Computed values

Within optB88-vdW, NbRu5 in Cmmm is found to have a calculated band gap of 0.00 eV.

Within r²SCAN+SOC, Re substituting for Ir in Nb3Ir in Pm-3n (1 in 8) is found to have a density of states within about 0.4 eV of the Fermi level of 0.648 states/eV per atom.